GaAlSb2 [R3m]
functional: LAK
theoretical min. direct gap: 0.878 eV

TaNbW6 [P4/mmm]
functional: r2SCAN
theoretical energy band gap: 0.0 eV

In4GaPSb4 [R3m]
functional: r2SCAN
density of states within about 0.2 eV of the Fermi energy: 0.031 states/eV per atom
arithmetic mean of the Voigt and Reuss shear moduli: 25.33 GPa
aggregate Young's modulus Y (VRH): 64.70 GPa
second-order elastic constant C11: 85.34 GPa
second-order elastic constant C12: 31.00 GPa
second-order elastic constant C13: 26.85 GPa

FrKBr2 [R-3m]
functional: PBEsol
remark: without LO-TO splitting
highest Γ-point phonon frequency: 112 cm-1

HfTiIr2 [Imma]
functional: r2SCAN
heat of formation: -1.0 eV per atom

AlTlSb2 [I-42d], lattice parameters set to AlTlBi2 values
functional: PET-MAD-S 1.6 (machine-learned potential)
remark: without LO-TO splitting
highest Γ-point phonon frequency: 281 cm-1

Hg3Zn3Se4Te2 [Cm]
functional: r2SCAN+D3(BJ)
volume: 27 Å^3/atom

Pt5InP [P4/mmm]
functional: LDA
remark: without LO-TO splitting
highest Γ-point phonon frequency: 364 cm-1

PrSF [P4/nmm]
functional: SevenNet-l3i5 (machine-learned potential)
heat of formation: -3.0 eV per atom

CaCu2Si2 [Fmmm]
functional: PBEsol
B_0: 103 GPa
lab value: CaCu2Si2 (I4/mmm): bulk modulus 93 GPa

wurtzite BeTe [P63mc], -1.2% biaxial strain in the (0001) plane
functional: PET-MAD-S 1.6 (machine-learned potential)
E_strain: 2.798 meV/atom
direction-averaged in-plane stress σ_ip (positive for tension): -1.682 GPa

Ti2W5 [R-3m]
functional: WC
density of states within about 0.2 eV of the Fermi energy: 0.825 states/eV per atom